Calculated properties

| formula | space group | system | method | result | lab value |
|---|---|---|---|---|---|
| MgCu2 | Fd-3m | neutral Cu vacancy, 24-atom cell | GGA-PBEsol | density of states within about 0.4 eV of the Fermi level 0.356 states/eV per atom | - |
| α-MoB2 | - | (10-11) surface plane, 4.1 Å film | r²SCAN | theoretical band gap 0.00 eV | bulk MoB2 (hexagonal, P6/mmm): band gap 0 eV (metallic, no gap) |
| wurtzite CuCl | P63mc | (11-20) surface plane, 7.4 Å film | RPBE | surface energy -0.01 J/m2 | - |
| InAl2N3 | Cm | - | PET-OMAD-S+D3(BJ) (machine-learned potential) | energy of formation -1.02 eV/atom | - |